Simulation summary

compound & system & functional & remark & binding energy (positive if bound) relative to interstitial H 5.0 Å into the amorphous InGaZnO4 (Fermi level at the VBM of amorphous InGaZnO4) [eV] \\
\hline
nitrogen on oxygen's site with extra hydrogen near the interface of amorphous SiO$_{2}$ on amorphous InGaZnO$_{4}$, model 2 & 1.5 Å from interface 1 on the amorphous InGaZnO$_{4}$ side & r2SCAN & one site in one model; an unsure charge correction; the passivant doesn't stay bonded at the defect; a nearby site is lower; a lower state of another sort isn't counted; includes a wider rearrangement of the stack; its depth differs with its charge; not checked against measurements & 1.08 \\